Calculated properties

r2SCAN+U predicts that barium cobalt indium oxide (Ba₂CoInO₅) [P2₁, monoclinic] has a magnetic moment of 0.00 μB/atom. r²SCAN gives the Ba-Rh-In-Ga compound BaRh₂InGa [P4/nmm, tetragonal] a G of 28.4 GPa, a Young's modulus of 76.7 GPa, a Poisson coefficient of 0.35, a mass density of 8.13 g cm⁻³, a bulk modulus B of 86.9 GPa and an elastic anisotropy (universal index) of 0.16. HSE06 gives rubidium lithium niobium sulfide (Rb₂LiNbS₄) [P-1, triclinic] a calculated band gap Eg of 3.25 eV. r2SCAN shifted to the HSE06 gap predicts that Li2SrSiO4 [I-42m] has a direct-transition absorption onset at α = 1 × 10⁴ cm⁻¹ of 7.45 eV, a calculated absorption edge offset above Eg of 0.51 eV, a direct-transition absorption onset at α = 10 × 10⁴ cm⁻¹ of 8.05 eV, a coefficient of direct absorption for 589 nm light of 0.00 per μm and an ideal PCE at 0.5 μm absorber thickness (direct transitions only) of 0.0 %. r2SCAN+U gives Sr2MnHfO6 [P4/mmm] an average volume per atom of 12.6 Å3/atom. r²SCAN predicts that the Nd-Co-Ga compound Nd₈CoGa₃ [P6₃mc, hexagonal] has an abs(CQ) for Ga of 11.3 MHz and a highest zero-field quadrupole resonance frequency of the Ga nuclei of 6.39 MHz. r²SCAN predicts that the Mo-Al compound MoAl₂ [Cmcm, orthorhombic] has a ρλ along the worst axis of 46.6 ×10⁻¹⁶ Ω m². r²SCAN gives the Ta-Nb-Mo compound Ta₄Nb₅Mo [P4/mmm, tetragonal] an interband contribution to ε2 at 3 eV of 19 and an interband contribution to ε2 at 5 eV of 23.